loss of one F atom from adsorbed MoOF2 to the Mo(321) surface, leaving MoOF* and F* by RPBE//rev-vdW-DF2 (remark: no saddle was found on the path) → barrier along the proposed path, relative to the adsorbed reactant 0.13 eV
LiPt [P-6m2] by RPBE + Boltzmann transport (remark: the same calculation in r2SCAN missed its lab check) → electrical resistivity due to phonon scattering at 295 K, current along a 3.57 uOhm cm, electron-phonon resistivity at 295 K along [001] 11.4 uOhm cm, orientationally averaged phonon-limited resistivity at 295 K 4.63 uOhm cm
gas-phase dissociative ionization e⁻ + 1-C4F8 → CF3CF2CFCF⁺ (rearranged) + F + 2 e⁻, parent molecule: octafluoro-1-butene by ωB97M-V//ωB97X-D3(BJ) → reaction threshold energy from thermochemistry at 0 K 12.89 eV
germanium-I, Ir(Ge) by hybrid DFT (HSE06) (remark: an unsure finite-size correction; unreliable, as a larger cell changes the relaxation energy greatly; this method missed its lab check on levels) → mean energy of the phonons coupled to hole capture by a centre of charge -1 19 meV